{"formula": "tetragonal Sc4Bi2PSe", "sg": "P4/mmm", "xc": "r²SCAN", "formation energy [eV/atom]": -1.2}
{"formula": "cubic KVN2", "sg": "Fd-3m", "xc": "HSE06", "remark": "without LO-TO splitting", "highest Γ-point phonon frequency [cm^-1]": 1137}
{"formula": "C18H19I2FeN6O3S2", "sg": "Cc", "xc": "LDA", "max. atomic spin moment m_s [μ_B]": 3.907}
{"formula": "CaTl2MoWO8", "sg": "R3m", "xc": "BLYP", "calculated lowest direct bandgap [eV]": 3.572}
{"formula": "CaPbSn2O6", "sg": "P4/mmm", "xc": "SevenNet-l3i5 (machine-learned potential)", "single-crystal elastic constant C44 [GPa]": 65.22, "Voigt-Reuss-Hill Poisson ratio ν_VRH": 0.273, "polycrystalline P-wave velocity [km/s]": 5.960, "transverse acoustic velocity v_T in polycrystalline form [km/s]": 3.330, "θ_D^el [K]": 460.8}
{"formula": "orthorhombic TaW5Mo", "sg": "Fmm2", "case": "-4.5% biaxial strain in (001), no Poisson relaxation", "xc": "GAM", "density of states N(E) averaged over approximately E_F ± 0.2 eV [states/eV per atom]": 0.380}
{"formula": "hexagonal Ti3Cu2In3", "sg": "P-62m", "case": "(0001)-plane biaxial strain: -0.8%", "xc": "rVV10", "density of states N(E) averaged over approximately E_F ± 0.2 eV [states/eV per atom]": 0.870, "spin polarisation in the vicinity of the Fermi level [%]": -23.41, "max. atomic spin moment m_s [μ_B]": 0.148, "E_strained − E_unstrained [meV/atom]": 1.058, "mean in-plane stress (negative in compression) [GPa]": -1.234}
{"formula": "triclinic C10H14O4Pt", "sg": "P-1", "case": "at 4 gigapascals", "xc": "HSE06+D3", "remark": "doubtful: two programs disagree under rVV10", "harmonic average of the effective mass of holes over crystal directions [m₀]": 1.308}
{"formula": "Co6PtGe4", "sg": "P3m1", "case": "-1.5% biaxial strain in the (0001) plane", "xc": "LDA", "magnetic moment per atom [μB per atom]": 0.2}
{"formula": "tetragonal Hg2SiS4", "sg": "I-42m", "xc": "vdW-DF2", "conduction-band effective mass [m₀]": 0.19}
{"formula": "tetragonal AuPbSeF", "sg": "P4/nmm", "xc": "PBEsol", "remark": "doubtful", "conduction-band effective mass [m₀]": 0.31}
{"formula": "monoclinic Ag2ZnGa2S5", "sg": "Cm", "case": "(001)-plane biaxial strain: -1%", "xc": "PBEsol", "conduction-band effective mass [m₀]": 0.14}
{"formula": "orthorhombic CuPd4In", "sg": "Cmmm", "xc": "vdW-DF-cx", "remark": "doubtful: it includes the strain energy of another functional's geometry", "formation energy [eV/atom]": -0.3}
{"formula": "tetragonal NbAu2Co", "sg": "P4/mmm", "case": "lattice parameters set to NbIr2Co values", "xc": "HSE06", "magnetic moment per atom [μB per atom]": 0.6}
{"formula": "trigonal NbTi2Si3C6", "sg": "P3m1", "xc": "r²SCAN", "calculated bandgap energy [eV]": 0.0}
{"formula": "rhombohedral ordered SnS0.25Te0.75", "sg": "R3m", "xc": "r²SCAN", "Hill shear modulus [GPa]": 11.75, "polycrystalline Young's modulus (Hill) [GPa]": 29.02, "single-crystal elastic constant C11 [GPa]": 51.83, "single-crystal elastic constant C12 [GPa]": 10.01, "single-crystal elastic constant C13 [GPa]": 13.24, "single-crystal elastic constant C33 [GPa]": 15.38}